Simulation summary

When In3Al2N2P3 [R3m] (+2.4% uniaxial strain along [1-100], other dimensions held) is calculated with PBEsol, the minimum optical phonon frequency ω_min at the Γ point (imaginary modes negative) is 41.26 cm⁻¹.

When Rb2PdOSe [Imm2] (+3.6% shear strain between [010] and [001]) is calculated with PET-OMat-S (machine-learned potential), the minimum optical phonon frequency ω_min at the Γ point (imaginary modes negative) is 44.65 cm⁻¹.